HSE03 gives monoclinic Zr8N2O3 (110) (space group C2/m, monoclinic) (16.4 Å thick film) an electronic DOS in a window of about ±0.2 eV centered on the Fermi energy of 0.453 states/eV per atom.

r²SCAN predicts that the (10-10) surface of ZrNiAuAl (space group P-3m1) (14.7 Å film) has an electronic DOS in a window of about ±0.2 eV centered on the Fermi energy of 0.588 states/eV per atom.

MS1 predicts that the (001) surface of Ca2AgIn (space group Pmma) (10.5 Å film) (remark: doubtful) has an electronic DOS in a window of about ±0.2 eV centered on the Fermi energy of 0.722 states/eV per atom.

DFT-LDA gives a (101)-oriented film of Ti4PtZn (~9 Å thick) an electronic DOS in a window of about ±0.2 eV centered on the Fermi energy of 1.054 states/eV per atom.

GGA-PBEsol predicts that orthorhombic HfCoGe (100) (space group Pnma, orthorhombic) (12.8 Å thick film) has an electronic DOS in a window of about ±0.2 eV centered on the Fermi energy of 0.720 states/eV per atom.

r²SCAN predicts that cubic BaIr2 (001) (space group P4332, cubic) (6.7 Å thick film) has an electronic DOS in a window of about ±0.2 eV centered on the Fermi energy of 0.589 states/eV per atom.

HSE gives orthorhombic Y3Pt2Si3 (110) (space group Cmcm, orthorhombic) (7.8 Å thick film) an electronic DOS in a window of about ±0.2 eV centered on the Fermi energy of 0.457 states/eV per atom.

r2SCAN+rVV10 predicts that rhombohedral MnFe2Ni2 (0001) (space group R-3m, rhombohedral) (8.0 Å thick film) has an electronic DOS in a window of about ±0.2 eV centered on the Fermi energy of 0.971 states/eV per atom, a DOS spin polarization near EF of -62.93 % and a largest single-site spin moment (m_max) of 3.732 μB.

MGGAC predicts that cubic NiAl12 (001) (space group Im-3, cubic) (7.5 Å thick film) (remark: doubtful) has an electronic DOS in a window of about ±0.2 eV centered on the Fermi energy of 0.308 states/eV per atom.

HSE gives hexagonal Sr2NiCu (10-10) (space group P63/mmc, hexagonal) (7.2 Å thick film) (remark: doubtful) an electronic DOS in a window of about ±0.2 eV centered on the Fermi energy of 0.710 states/eV per atom.

HISS predicts that tetragonal HfTaSi (100) (space group P4/nmm, tetragonal) (11.3 Å thick film) has an electronic DOS in a window of about ±0.2 eV centered on the Fermi energy of 0.434 states/eV per atom.

r²SCAN predicts that hexagonal ZrCr6Ge6 (10-11) (space group P6/mmm, hexagonal) (11.5 Å thick film) has an electronic DOS in a window of about ±0.2 eV centered on the Fermi energy of 0.739 states/eV per atom.

HISS predicts that the (100) surface of NbNiAs (space group Pnma) (9.4 Å film) has an electronic DOS in a window of about ±0.2 eV centered on the Fermi energy of 0.385 states/eV per atom.

optB88-vdW gives a sheet of PtInF6 (space group C2/m) (1 layer) (remark: doubtful: the average over energy may be far from the value at the Fermi level itself, and can even change the other way) an electronic DOS in a window of about ±0.2 eV centered on the Fermi energy of 0.580 states/eV per atom.

r²SCAN predicts that the (110) surface of Ti3Nb2Ru5 (space group P4/mmm) (8.7 Å film) has an electronic DOS in a window of about ±0.2 eV centered on the Fermi energy of 0.631 states/eV per atom.

vdW-DF2 predicts that trigonal NbWSi2C4 (11-20) (space group P3m1, trigonal) (6.3 Å thick film) has an electronic DOS in a window of about ±0.2 eV centered on the Fermi energy of 0.202 states/eV per atom.

BLYP gives hexagonal Ti4SbN2S (11-20) (space group P-6m2, hexagonal) (7.9 Å thick film) an electronic DOS in a window of about ±0.2 eV centered on the Fermi energy of 0.609 states/eV per atom.

HSEsol gives tetragonal SrCuGaSi2 (100) (space group I-4m2, tetragonal) (8.5 Å thick film) an electronic DOS in a window of about ±0.2 eV centered on the Fermi energy of 0.351 states/eV per atom.

r²SCAN gives the (10-11) surface of FeNi6 (space group R-3) (8.2 Å film) an electronic DOS in a window of about ±0.2 eV centered on the Fermi energy of 1.055 states/eV per atom, a DOS spin polarization near EF of -67.57 % and a largest single-site spin moment (m_max) of 3.161 μB.

r2SCAN+SOC gives tetragonal SrLaSi4 (space group I-4m2, tetragonal) an electronic DOS in a window of about ±0.2 eV centered on the Fermi energy of 0.295 states/eV per atom.

GGA-PBEsol predicts that tetragonal Ti4AuIn3 (space group P4/mmm, tetragonal) has an electronic DOS in a window of about ±0.2 eV centered on the Fermi energy of 0.874 states/eV per atom.

GGA-PBEsol predicts that a (10-11) film of Ta7Cr6 (about 8 Å thick) has an electronic DOS in a window of about ±0.2 eV centered on the Fermi energy of 1.172 states/eV per atom.

GGA-PBEsol predicts that tetragonal Fe2NiGa (100) (space group I4/mmm, tetragonal) (6.9 Å thick film) has an electronic DOS in a window of about ±0.2 eV centered on the Fermi energy of 0.956 states/eV per atom, a DOS spin polarization near EF of -47.06 % and a largest single-site spin moment (m_max) of 2.638 μB.

r²SCAN gives monoclinic Ni4Au2Si7 (001) (space group C2/m, monoclinic) (14.9 Å thick film) an electronic DOS in a window of about ±0.2 eV centered on the Fermi energy of 0.352 states/eV per atom.

GGA-PBEsol predicts that a (100)-oriented film of SrAg5In (approximately 7 Å thick, with Li on the outermost Ag sites) has an electronic DOS in a window of about ±0.2 eV centered on the Fermi energy of 0.479 states/eV per atom.

HSE12s+SOC gives tetragonal La2SbO2 (101) (space group I4/mmm, tetragonal) (11.5 Å thick film) an electronic DOS in a window of about ±0.2 eV centered on the Fermi energy of 0.085 states/eV per atom.

GGA-PBEsol gives a (001)-oriented film of Ru2Co3 (approx. thickness: 13 Å, orientation: {110} (parent cubic basis), substitution: Cu for outermost Ru) an electronic DOS in a window of about ±0.2 eV centered on the Fermi energy of 1.242 states/eV per atom, a DOS spin polarization near EF of -48.00 % and a largest single-site spin moment (m_max) of 1.704 μB.

GGA-PBEsol predicts that rhombohedral Sc4Au2AgGa (11-20) (space group R-3m, rhombohedral) (7.1 Å thick film) has an electronic DOS in a window of about ±0.2 eV centered on the Fermi energy of 0.857 states/eV per atom.

v2-sregTM predicts that tetragonal ordered TaW0.5Mo0.5 (110) (space group P4mm, tetragonal) (9.0 Å thick film) has an electronic DOS in a window of about ±0.2 eV centered on the Fermi energy of 0.909 states/eV per atom.

GGA-PBEsol predicts that γ-zirconium monohydride (101) (5.4 Å thick film) has an electronic DOS in a window of about ±0.2 eV centered on the Fermi energy of 1.023 states/eV per atom.

GGA-PBEsol gives MgLaRhSi2 (space group I-4m2) an electronic DOS in a window of about ±0.2 eV centered on the Fermi energy of 0.420 states/eV per atom, a GH of 63.82 GPa, a polycrystalline Young's modulus (Hill) of 160.9 GPa, a C11 of 167.4 GPa, a C12 of 86.05 GPa and a C13 of 76.88 GPa.

HSE gives a (010) film of AuAg4Sn (about 9 Å thick (on the ordered crystal's own axes), with Ga for the outermost Sn) (remark: doubtful) an electronic DOS in a window of about ±0.2 eV centered on the Fermi energy of 0.319 states/eV per atom.